DFT results

DFT (r2SCAN) run on CuPt-ordered InAs0.5Sb0.5 (11-20) surface [R3m], slab thickness = 4.5 Å (remark: doubtful: it includes the strain energy of another functional's geometry) finished: surface energy = 0.39 J/m2